| Formula | Space group | System | Functional | Remark | Result |
|---|---|---|---|---|---|
| rutile titanium dioxide | P4_2/mnm | Ti-site Os (Os_Ti), charge +1, spin 3/2, about D2h symmetry, nucleus: Ti with 6 O at 1.89 to 2.01 Å, 3.02 Å from the atom with the most spin, mean of 2 alike | DD-PBE0 on HSE06 geometries | hardly checked against measurements for such a metal | ⁴⁷Ti isotropic hyperfine coupling constant -3.67 MHz; ⁴⁷Ti anisotropic hyperfine coupling b (A∥ = a + 2b) -0.38 MHz |
| zinc-blende indium phosphide | F-43m | In-site Pd (Pd_In), net spin 2 μB at charge -1 and 1 μB at charge -2 | HISS | the spin is unsure | ΔQ (-1/-2) 2.69 amu^½ Å; largest atomic displacement between the -1 and -2 charge states 0.10 angstrom |
| the reactant complex of the gas-phase ligand exchange TaH3F2 + BH3 → TaH4F + BH2F | - | singlet | ωB97M-V//ωB97X-D3(BJ) | not checked against measurements | H_rel (298 K, separated reactants as zero) -178.7 kJ/mol |
| amorphous oxide of Ga and Zn in the atomic ratio 2:1 | - | O atom (neighbours Ga at 1.90 Å (which has 3 O), Ga at 1.93 Å (5 O), Zn at 2.12 Å (4 O), Ga at 2.14 Å (5 O); 3.04 Å from the defect) at an O vacancy holding one H (charge 0; as H on metal; the missing O was bonded to 2 Ga and 2 Zn; nearest metals Ga at 1.8 Å, Ga at 2.0 Å, Zn at 2.1 Å, Zn at 2.7 Å and Zn at 2.8 Å) | LAK on r2SCAN geometries | a learned potential made the glass; this form is never the stable one in HSE06 | s contribution to the local spin moment in the PAW sphere 0.009 electrons; n_p↑ − n_p↓ within the atomic PAW sphere 0.066 electrons |
| hexagonal tungsten carbide | P-6m2 | WC-type structure, under a constant hydrostatic pressure of 8 GPa, in tension along [0001], other stresses relaxed, stress and strain counted from the hydrostatic state | RPBE | past the first instability in r2SCAN | true stress σ at a tensile strain of 15% 90.4 GPa; true stress σ at a tensile strain of 17.5% 97.9 GPa; true stress σ at a tensile strain of 20% 102.9 GPa; true stress σ at a tensile strain of 22.5% 105.8 GPa; true stress σ at a tensile strain of 25% 107.4 GPa; true stress σ at a tensile strain of 27.5% 108.2 GPa |
| a single Au adatom on Cu(100) under 1.5% of biaxial tension | - | - | RPBE | the same calculation in r2SCAN+rVV10 missed its lab check on metal adatoms | E_ads (vs. isolated atom, negative = bound) -2.688 eV |
| third saddle point along the reaction path for In–Sb bond rupture by HBr in water-solvated InCl2(H2O)-SbH2 (cluster model for InSb) | - | 3 further explicit waters, etchant at 1 mol/L, its parts already together, a path on which the metal first binds the new group; at this point: In-Sb breaks | B3LYP-D4/C-PCM | - | imaginary-mode frequency ν_i (magnitude) 31 cm⁻¹ |
| bare monoclinic ZrO2(-111) | - | surface Zr atom (bonded to 6 O, and to F of the adsorbate; 1.3 Å below the adsorbate-free surface's top heavy atom; one of 2 alike) beside intact adsorbed BF3, coverage 0.75 per nm² | PBEsol ΔSCF on r2SCAN+rVV10 geometries | its lab check passed, but had no case like this; less sure for a transition metal in a compound | XPS chemical shift of Zr 3d5/2 from the substrate component 0.19 eV |
| O vacancy plus added NH near the interface between amorphous La2O3 and the amorphous SiO2 beneath it | - | 1.8 Å into the amorphous La2O3 from interface 1 | HSE06 hybrid DFT | one site in one model; the defect moves or rebonds away from this site; a lower structure may be missing; the passivant doesn't stay bonded at the defect; includes a wider rearrangement of the stack; an unsure charge correction; not checked against measurements | binding energy with respect to a gas-phase NH radical, positive when bound, with charge q = +2 before and after 2.19 eV; E_bind(NH) (relative to the isolated radical, Fermi energy at the VBM of amorphous La2O3, positive if exothermic) 10.94 eV |
| gaseous Ir(iPr-amd)(C2H4) | - | name: (N,N'-diisopropylacetamidinato)(ethylene)iridium | ωB97M-V//ωB97X-D3(BJ) | - | Ir 5d contribution to the orbital occupied by the extra electron at the optimized anion geometry 70 %; Ir 6s contribution to the orbital occupied by the extra electron at the optimized anion geometry 21 %; C 2p contribution to the orbital occupied by the extra electron at the optimized anion geometry 7 %; root-mean-square radius of the excess electron's orbital at the optimized anion geometry 1.5 angstrom |
| gas-phase reaction OsO → Os + O | - | - | CCSD(T)//PBE0-D3(BJ) | not checked against measurements; spin-orbit coupling is treated only roughly; a ground state's spin is unsure; the program warned about an electronic state | DH_298 (bond dissociation enthalpy) 478.8 kJ/mol |
| cubic yttrium oxide | Ia-3 | Hf-Hf pair (Hf_Y–Hf_Y), charge -1, spin 1/2, on the Y site with 6 O at a mean 2.28 Å and the Y site with 6 O at a mean 2.28 Å, about C1 symmetry, nucleus: Y with 6 O at 2.25 to 2.36 Å, 3.77 Å from the atom with the most spin | PBEsol on HSE06 geometries | hardly checked against measurements for such a metal; the orbital term is left out, and may be large; the isotropic part lacks core polarization | isotropic hyperfine constant a of yttrium-89 -27.6 MHz; axial component b of the ⁸⁹Y hyperfine tensor (where A∥ = a + 2b) -3.26 MHz |
| rhombohedral PZT 50/50 | R3m | Pb-site Rh (Rh_Pb), on the 3a site with 9 O neighbours at a mean 2.77 Å, with the pure elements as reservoirs | rev-vdW-DF2 with HSE06 band edges | not checked against measurements | formation energy (E_F = E_g/2) 2.55 eV; thermodynamically stable charge state at E_F = E_VBM + E_g/2 -1 e |
| amorphous In-Ga oxide (In:Ga = 1:2) | - | Ga atom (neighbours O at 1.83, 1.98, 2.10 and 2.21 Å; H at 1.56 Å; nearest metal Ga at 2.95 Å; 1.56 Å from the defect) at an O vacancy holding two H (charge 0; as two H on metals; the missing O was bonded to 3 Ga; nearest metals Ga at 1.9 Å, Ga at 2.3 Å, Ga at 2.4 Å, Ga at 2.9 Å and Ga at 3.0 Å) | HSE06 ΔSCF on r2SCAN geometries | not checked against measurements; a learned potential made the glass | Ga 2p core-level shift (CLS) from the mean Ga binding energy in the pristine film -0.22 eV |
| gas-phase reaction SiBr4 + CH3CH(CH3)OH → SiBr3OCH(CH3)2 + HBr | - | - | r2SCAN-D4//ωB97X-D3(BJ) | - | Δ_rH(298 K) -39.5 kJ/mol |
| gaseous NbF2Cl | - | name: chlorodifluoroniobium | binary-encounter-Bethe (BEB) theory on G0W0 levels//ωB97X-D3(BJ) | not checked against measurements | electron-impact ionisation rate coefficient for Maxwellian electrons at kT = 2 eV 3e-16 m³/s; electron-impact ionisation rate coefficient for Maxwellian electrons at kT = 3 eV 2.2e-15 m³/s; electron-impact ionisation rate coefficient for Maxwellian electrons at kT = 5 eV 1.4e-14 m³/s; electron-impact ionisation rate coefficient for Maxwellian electrons at kT = 10 eV 7e-14 m³/s |